When Nb2MoGe2Si4 (Cm) is calculated with AM05 (remark: doubtful: it includes the strain energy of another functional's geometry), the heat of formation is -0.51 eV per atom. We ran DFT-PBE on Co4B3 (C2/c) and found that its heat of formation is -0.27 eV per atom.